Calculations on La5NS4(010) (space group R-3m) (7.9 Å thick film) with HISS yield a theoretical energy gap of 0.0 eV.